DFT results

DFT (r2SCAN) predicts that the (112) surface of Sr2Pt3ZnGe4 (P-4m2) (ending in PtGe over Sr2PtZnGe2) has a mean in-plane tensile surface stress of 1.0 N/m.

DFT (r2SCAN) gives the (105) surface of silver gallium aluminum selenide (Ag3Ga2AlSe6) (I-4) (outermost layer Ag, subsurface Se, Ag, AlSe, Se, GaSe, Ag, Se, Ag and AlSe and, on the other side, outermost layer GaSe, subsurface Se, GaSe, Ag, Se, Ag and GaSe) a mean surface energy γ of 0.40 J m-2, an occupied surface-state level above the bulk VBM of 0.17 eV and a mean direction-averaged surface stress (tensile positive) of 0.2 N/m.